r2SCAN meta-GGA predicts that hexagonal CsMnF3 in P63/mmc has a crystallographic density D_x of 4.82 g cm⁻³, an energy relative to competing phases of -19 meV/atom and a cohesive energy of 4.29 eV/atom.
r2SCAN meta-GGA predicts that ScNbPd2Sn2 in I-42d has a crystallographic density D_x of 7.90 g cm⁻³, an energy relative to competing phases of -13 meV/atom and a cohesive energy of 4.87 eV/atom.
r2SCAN meta-GGA predicts that NaMoO2 in C2/c has a crystallographic density D_x of 5.85 g cm⁻³ and a cohesive energy of 4.96 eV/atom.
r2SCAN meta-GGA gives PbHgO3 in R-3c a crystallographic density D_x of 10.75 g cm⁻³, an energy relative to competing phases of 33 meV/atom, a cohesive energy of 3.07 eV/atom and a total DOS at the Fermi energy of 0.05 per eV per atom.